Calculated properties

W$_4$SeTe$_7$ (Pm) / PBE+D3(BJ) / min. Se–1NN distance 2.635 Å / maximum first-shell bond length around selenium 2.691 Å